We ran HISS on Si on In's site with added H near the interface of amorphous HfO2 on amorphous In3GaZn2O8 (3.3 Å into the amorphous In3GaZn2O8 from interface 1) (remark: one site in one model; shallow levels aren't counted) and found that its charge state stable throughout the band gap of amorphous In3GaZn2O8 is 2 e.

We ran HSE06 on V_O defect in the interface region of a-Al2O3 on a-In3GaZn2O8 (0.6 Å from interface 2 on the amorphous In3GaZn2O8 side) (remark: one site in one model; shallow levels aren't counted; a lower structure may be missing) and found that its charge state stable throughout the band gap of amorphous In3GaZn2O8 is 2 e.